First-principles data

1. hexagonal BN, carbon atom occupying a nitrogen lattice site, at the measured lattice, charge -1, atom: N with 3 B at 1.42 to 1.47 Å, 2.5 Å from the defect: r2SCAN meta-GGA Bader charge of N (ground state) -2.22 e, change in the Bader charge of N (from the perfect crystal) 0.00 e
2. α-cristobalite SiO2(101) with 4.9 single silanols per nm², etch step (*O)3SiCl + H2O(g) → (*O)3Si(OH) + HCl(g) (H2O replacing Cl), 1.63 nm² cell: r2SCAN+rVV10 highest occupied level of the slab (after the step, with any gaseous product gone, relative to vacuum) -8.33 eV, lowest unoccupied level of the slab (after the step, with any gaseous product gone, relative to vacuum) -1.61 eV, change in the cell's outward dipole (after the step, with any gaseous product gone, from the surface before the step) 0.02 e Å
3. the Σ3 (55-1)/(117)[1-10] asymmetric tilt grain boundary in rock-salt TiC: r2SCAN meta-GGA (remark: not checked against measurements) grain boundary energy 2.083 J/m², excess volume per area 0.25 Å
4. AlCl₃ on the bare nickel (111) surface, coverage 1.20 per nm², reacted: split into AlCl2 (on Ni) and Cl (on Ni), 1 Al-Cl bond opened: rev-vdW-DF2 (remark: the same calculation in r2SCAN+rVV10 missed its lab check; counts from the monomer, though the vapour can be largely dimers; other products may be lower) reactive adsorption energy from the gas (negative if exothermic) -2.05 eV
5. adsorbate-free Ru(0001), reaction SiMe3* → SiMe2* + Me* (further dissociation; following SiMe3(NMe2) → SiMe3* + NMe2*; the grafted Si is bonded to three Ru of the surface), surface cell area 1.01 nm²: RPBE//r2SCAN+rVV10 (remark: not checked against measurements) reaction energy -0.06 eV, reaction energy (to the product, at the best site found) -0.12 eV
6. gaseous SiH(CF3), name: hydrido(trifluoromethyl)silicon: binary-encounter-Bethe (BEB) theory on Hartree-Fock orbitals with an ωB97M-V threshold (remark: not checked against measurements) total electron-impact ionization cross section at 100 eV 7.52 Å², total electron-impact ionization cross section at 200 eV 6.52 Å², total electron-impact ionization cross section at 500 eV 4.14 Å², total electron-impact ionization cross section at 1000 eV 2.60 Å²
7. cubic Ag₁₆Ca₆N (Im-3m, cubic), r2SCAN lattice parameters and atomic positions: HSE06 + Boltzmann transport with a constant mean free path (remark: the same calculation in r2SCAN missed its lab check; the mean Hall coefficient's sign depends on the scattering that is assumed) ordinary weak-field Hall coefficient at 295 K (negative if electron-like) 13.7 ×10⁻¹⁰ m³/C
8. the gas-phase dissociation MoCp(CO)2 → Mo(CO)2 + Cp: r2SCAN-D4//ωB97X-D3(BJ) (remark: not checked against measurements; a ground state's spin is unsure) bond dissociation energy at 0 K 4.20 eV
9. gas-phase reaction TeMe2 + H2O → TeMe(OH) + CH4: ωB97M(2)//PBE0-D3(BJ) (remark: not checked against measurements) reaction enthalpy at 298 K 13.2 kJ/mol
10. product complex for the gas-phase ligand-exchange reaction InF₃ + AlCl₃ → InClF₂ + AlCl₂F, in the singlet electronic state: PW6B95-D3(BJ)//ωB97X-D3(BJ) (remark: not checked against measurements) enthalpy at 298 K relative to the separated reactants -295.9 kJ/mol
11. oxygen interstitial (O_i) in a-In-Ga-Zn-O with In:Ga:Zn = 1:3:6, at a site where it rests at charge 0 as a peroxide ion, with O bonded to Zn at 2.04 Å, In at 2.27 Å, Zn at 2.34 Å, and O bonded to Zn at 1.99 Å, Zn at 2.12 Å, Fermi level at the conduction band minimum, against ½O2: HSE06 hybrid DFT (remark: a learned potential made the glass; not checked against measurements, and a related check on crystals missed; a single hole may be bound too weakly; one site in one model) formation energy (charge -1) 0.13 eV
12. Ge(100)-(2×1) with one OH and one H per dimer, all OH on the same side of the dimer row, reaction O-H* + WF6 → O-WF5* + HF (first ligand exchange), surface cell area 1.28 nm²: transition-state theory on HSE06-D3(BJ)//r2SCAN+rVV10 with a ωB97M-V cluster correction (remark: r2SCAN+rVV10 missed its lab check on barriers) log10 of the rate of crossing the barrier in s⁻¹ (from the gas at 1 Torr, per free site, 100 °C) 1.1, log10 of the rate of crossing the barrier in s⁻¹ (from the gas at 1 Torr, per free site, 200 °C) 1.0, log10 of the rate of crossing the barrier in s⁻¹ (from the gas at 1 Torr, per free site, 300 °C) 1.0, log10 of the rate of crossing the barrier in s⁻¹ (from the gas at 1 Torr, per free site, 400 °C) 0.9, log10 of the rate constant of crossing the barrier in s⁻¹ (from the adsorbed state, 100 °C) 2.2, log10 of the rate constant of crossing the barrier in s⁻¹ (from the adsorbed state, 200 °C) 4.6